Calculated properties

Compound & System & Functional & Remark & Result \\
\hline
amorphous Si3N4 with 4.3 NH2 and 4.3 NH per nm² & reaction Mo(CO)6 → MoC6O6(NH2)* (in which the surface's Si-N bond parts, with what it took from the surface in brackets) at a full inhibitor layer of acetic acid (bound by AcOH + NH2* → C2H3O2* + NH3; 4.3 per nm²), 1.16 nm² cell & r²SCAN+rVV10 & one patch of a glass that a learned potential made; the slab has a lower form & net Bader charge of the reacting Si atom at the TS 3.18 e; net Bader charge of the reacting N atom at the TS -1.64 e; net Bader charge of the reacting C atom at the TS 0.93 e; net Bader charge of the reacting O atom at the TS -1.29 e \\
α-cristobalite SiO$_2$(101) with an F coverage of 4.9 nm⁻² & ligand transfer F* + Zn(CH3)2 → CH3* + ZnF(CH3), which hands CH3 to a top Si atom (originally bonded to 3 O and 1 F), 1.63 nm² surface cell & r²SCAN+rVV10 & - & Bader charge of the reacting Si at the TS 3.31 e; Bader charge of the reacting F at the TS -0.87 e; Bader charge of the reacting Zn at the TS 1.01 e; Bader charge of the reacting C at the TS -0.67 e \\
4H-SiC(11$\bar{2}$0) with H on all other sites & reaction H2(g) + Cl* → H* + HCl(g) (exchange with a surface group; the two bonds swap partners) at a surface Si atom, adjacent C-H group, surface supercell of 1.07 nm² & r²SCAN+rVV10 & - & net Bader charge of the reacting Si atom at the saddle point 2.84 e; net Bader charge of the reacting Cl atom at the saddle point -0.70 e \\